Simulation summary

According to r2SCAN+rVV10, TaKFr2Te4 (No. 121) has a hole mass (in the ab plane) of 1.0 m_e and a hole mass (along c) of 1.7 m_e. At the r²SCAN level, RuK3Rb2O6 (No. 12) shows a hole mass (along b) of 7.7 m_e, a hole mass (at 15° from the normal to the bc plane) of 7.9 m_e and a hole mass (at 15° from c) of 36 m_e. According to r2SCAN+rVV10, Rb2KYCl6 (P21/c) has a hole mass (along b) of 17 m_e, a hole mass (at 2° from the normal to the ab plane) of 18 m_e and a hole mass (at 2° from a) of 35 m_e. At the r2SCAN+rVV10 level, NO2SbF6 (No. 65) shows a hole mass (along c) of 6.7 m_e, a hole mass (along a) of 7.2 m_e and a hole mass (along b) of 16 m_e. According to r²SCAN, Ca2BeN2 (I4/mmm) has a hole mass (in the ab plane) of 0.76 m_e and a hole mass (along c) of 15 m_e. At the r2SCAN+U+rVV10 level, VF4 (No. 15) shows a hole mass (at 3° from the normal to the ab plane) of 3.0 m_e and a hole mass (at 3° from a) of 31 m_e. At the r2SCAN+rVV10 level, Pr2O2IBr (No. 99) shows a hole mass (in the ab plane) of 0.95 m_e and a hole mass (along c) of 2.7 m_e. At the r²SCAN level, WK2O2F4 (No. 12) shows a hole mass (along a) of 10 m_e and a hole mass (along b) of 36 m_e. According to r2SCAN+rVV10, GeAsP (P1) has a hole mass (at 10° from c) of 0.28 m_e, a hole mass (at 15° from a) of 0.56 m_e and a hole mass (at 12° from the normal to the ac plane) of 1.6 m_e. According to r2SCAN+rVV10, AlSiPo (No. 166) has a hole mass (in the ab plane) of 0.94 m_e and a hole mass (along c) of 0.13 m_e. At the r2SCAN+rVV10 level, Rb3Ba2NpS6 (C2/m) shows a hole mass (at 2° from a) of 3.0 m_e and a hole mass (at 2° from the normal to the ab plane) of 12 m_e. According to r2SCAN+rVV10, Zn2SrRb2Se4 (No. 12) has a hole mass (along b) of 0.35 m_e, a hole mass (normal to the ab plane) of 4.6 m_e and a hole mass (along a) of 12 m_e.